Computed values

| crystal | symmetry | case | observed | method | remark | result |
|---|---|---|---|---|---|---|
| La6IrCo | R-3, no. 148 | - | - | DFT (PBEsol) | - | DOS within ~0.4 eV of E_F 1.144 states/eV per atom |
| Cd2ZnHg3S3Se3 | Cm, no. 8 | - | - | HSE06 hybrid DFT | doubtful: it includes the strain energy of another functional's geometry | E_mix (ref. Cd2Hg4S3Se3 and Cd2Zn4S3Se3, both Cm) 11.56 meV atom⁻¹ |
| Hf3ZrN | Pm-3m, no. 221 | P_N center, substitution level 1/8 | - | r2SCAN meta-GGA | - | lattice constant a 4.556 Å; avg. dopant–NN distance (6 neighbors) 2.463 Å; volumetric strain based on volume per atom 3.145 % |
| ordered WSe0.5Te1.5 | P-3m1, no. 164 | As_Se center, substitution level 1/8 | - | rVV10 | doubtful: the moment doesn't fit the electron count, so bands are partly filled on this k-mesh | cell spin magnetic moment 0.775 Bohr magnetons; largest atomic spin magnetic moment 0.106 Bohr magnetons |
| Li3TaSSe3 | R3m, no. 160 | F_i⁰ center, 32 atoms per supercell | - | r2SCAN meta-GGA | - | cell spin magnetic moment 1 Bohr magnetons; largest atomic spin magnetic moment 0.234 Bohr magnetons |
| LiAg3Hg2Si2Se8 | P1, no. 1 | - | - | DFT (PBEsol) | - | formation energy -0.36 eV/atom |
| KAuC2 | P4/mmm | (110) surface, 6.0 Å film | - | HSE06 hybrid DFT | - | ionization potential 5.64 eV |
| HfMoN2 | P-6m2 | neutral N-on-Hf antisite, 32-atom cell, from the pure elements | - | DFT (PBEsol) | - | energy of formation 9.28 eV |
| Ba4SbTe2Cl(100) slab | I4/mmm, no. 139 | 10.3 Å thick film | - | r2SCAN+D3(BJ)-ATM | - | electron affinity χ 2.28 eV |
| tetragonal PbTiO3 | - | Si_O center (1-fold site), substitution level 1/18 | - | DSH | - | calculated widest band gap in the vicinity of the Fermi level 1.321 eV; calculated E_gap (HOMO-LUMO) 1.321 eV; cell spin magnetic moment 2 Bohr magnetons; largest atomic spin magnetic moment 0.560 Bohr magnetons |
| SnSi3CGe3 | Pmm2 | P substituting for C, 1 in 4 | - | HSE06 hybrid DFT | doubtful: it includes the strain energy of another functional's geometry | substitution energy -2.05 eV |
| Co8Ni | I4/mmm, no. 139 | Va_Co⁰ center (next to 10 Co and 2 Ni), 27 atoms per supercell | - | r2SCAN meta-GGA | - | DOS within ~0.4 eV of E_F 0.821 states/eV per atom; spin polarization ratio near the Fermi energy -65.32 %; cell spin magnetic moment 45.31 Bohr magnetons; largest atomic spin magnetic moment 2.002 Bohr magnetons |
| Pt5PdCu4 | P4/mmm | (101) surface, 10.8 Å film | - | HSE06 hybrid DFT | doubtful: it includes the strain energy of another functional's geometry | surface energy per unit area 1.79 J/m² |
| ordered In0.5Al0.5As | P3m1, no. 156 | - | - | PET-MAD-S 1.6 (machine-learned potential) | - | mean atomic volume 25.6 Å³/atom |
| SrCu2Se2(11-20) slab | P-3m1, no. 164 | 8.2 Å thick film | - | WC | - | calculated minimum direct band gap 0.770 eV |
| Zr4FeCu3 | P4/mmm, no. 123 | - | - | DFT (PBEsol) | - | DOS within ~0.2 eV of E_F 1.095 states/eV per atom; spin polarization ratio near the Fermi energy 6.85 %; shear modulus (VRH average) 31.06 GPa; modulus of elasticity (Hill average) 86.55 GPa; elastic stiffness constant C11 164.7 GPa; elastic stiffness constant C12 116.7 GPa |
| AlGeTe3 | P-31m, no. 162 | freestanding sheet, 1 ML | - | PBEsol+D3(BJ) | doubtful | electron effective mass 0.10 mₑ |
| IrCu2Al9 | P4/mmm | neutral Ir vacancy, 48-atom cell, from the pure elements | - | r2SCAN+SOC | doubtful: it includes the strain energy of another functional's geometry | energy of formation 2.74 eV |
| V6RuCo | Pm-3 | Ir substituting for Co, 1 in 4 | - | DFT-LDA | - | DOS within ~0.4 eV of E_F 0.904 states/eV per atom |
| ordered W0.5Mo0.5SeTe | C2/m, no. 12 | freestanding sheet, 1 ML | - | r2SCAN+D3(BJ) | - | energy of cleavage 0.45 J/m² |
| V2S | P4/nmm, no. 129 | - | - | DFT-LDA | - | DOS within ~0.2 eV of E_F 0.735 states/eV per atom |
| HfTaS2Se2 | Cm, no. 8 | freestanding sheet, 1 ML | - | r2SCAN+SOC | - | calculated bandgap energy 0.00 eV |
| Mg2ZrRh4Ge | P4/mmm, no. 123 | - | - | r2SCAN meta-GGA | - | DOS within ~0.4 eV of E_F 0.275 states/eV per atom |
| GaSb | P42/mnm | (001) surface, 4.3 Å film | bulk GaSb (sphalerite, F-43m): band gap = 0.72 eV (at Γ) | HSE06 hybrid DFT | - | calculated bandgap energy 1.88 eV |